{"formula": "wz-GaN with a cation-site La concentration of 8.33%", "case": "(0001) film, -3% biaxial strain, one Ga₄₄La₄N₄₈ SQS, single-domain", "xc": "DFT-LDA", "remark": "the same calculation in r2SCAN+rVV10 missed its lab check", "clamped-film piezoelectric coefficient d33,f along the film normal [pm/V]": 1.55}
{"formula": "monoclinic (P21/c) HfO2 with Gd on 6.25% of the cation sites and Ta on 6.25% of the cation sites", "case": "stress-free, one quasi-random Hf28Gd2Ta2O64 cell", "xc": "r2SCAN+rVV10", "effective coordination of O atoms": 3.4, "mean O bond length [Å]": 2.127}
{"formula": "SiBrI₃* → SiI₃* + Br* on the Si-terminated NbSi₂(10-12) surface", "xc": "optB88-vdW//rev-vdW-DF2", "remark": "not checked against measurements", "energy change of the surface reaction, each species adsorbed on its own [eV]": -1.46}
{"formula": "InAs", "sg": "F-43m, #216", "case": "magnesium replacing indium at the intrinsic stacking fault on the (111) plane, charge state -1", "xc": "r2SCAN (VASP)", "remark": "not checked against measurements; uncertain by about 0.005 eV from the potential step across the fault", "dopant segregation energy at the site closest to the fault plane, taken from the side of the polar fault with the lower dopant energy, negative values meaning segregation is favored [eV]": 0.008, "dopant segregation energy at the most favorable site near the fault, taken from the side of the polar fault with the lower dopant energy, negative values meaning segregation is favored [eV]": -0.005}
{"formula": "substitutional Na on the Ta site in amorphous TaC", "case": "unweighted average over sites", "xc": "r2SCAN meta-GGA", "remark": "a learned potential made the glass", "Bader charge of Na [e]": 0.80, "atomic volume of Na from Bader analysis [Å3]": 7.0, "Na magmom [μ_B]": 0.0, "shortest interatomic distance from Na [Å]": 2.35}
{"formula": "amorphous mixed oxide of indium, gallium and zinc in the atomic proportions 10:1:1", "case": "In atom (neighbours O at 2.07, 2.07, 2.13, 2.17 and 2.20 Å; nearest metal In at 3.13 Å), melt-quench model no. 2, without defects", "xc": "r2SCAN ΔSCF", "remark": "not checked against measurements; a learned potential made the glass", "In 3d core-level binding energy shift relative to the In average in the defect-free film [eV]": 0.25}
{"formula": "bare W(110)", "case": "reaction Hf(OiPr)4 → Hf(OiPr)3* + OiPr* (Hf(OiPr)4 = tetraisopropoxohafnium), 1.48 nm² cell", "xc": "optB88-vdW//r2SCAN+rVV10", "remark": "not checked against measurements", "ΔEr for forming the adsorbed products from the non-interacting reactants, with the surface annealed [eV]": -3.37}
{"formula": "adsorbate-free cubic-phase TaN(100) with structural distortion", "case": "O atom (bonded to H and C, and to Ta of the surface) of intact adsorbed MeOH, θ = 0.65 nm⁻²", "xc": "r2SCAN on r2SCAN+rVV10 geometries", "remark": "the thin slab distorts; the surface is metastable, as it has a lower form", "ground-state QTAIM charge of O [e]": -1.22, "Bader charge on core-ionised O, counting the hole's positive charge [e]": -0.81, "gain in QTAIM electron population of the adsorbate due to the core hole (exaggerates the charge transfer)": 0.52}